DFT results

formula, symmetry, theory, Ir-site bond length averaged over the 10 nearest neighbours [Å]
IrPdNi2Si4, Pm, DFT-PBEsol, 2.590